HSE06 run on caesium silver bismuth chloride double perovskite finished: calculated energy gap = 2.9 eV; vs measured: band gap 2.77 eV (double perovskite)
PBE run on TaMoCo6 [P-6m2, no. 187], (0001) plane strained biaxially by -2.25%, remaining dimensions unchanged finished: calculated energy gap = 0.0 eV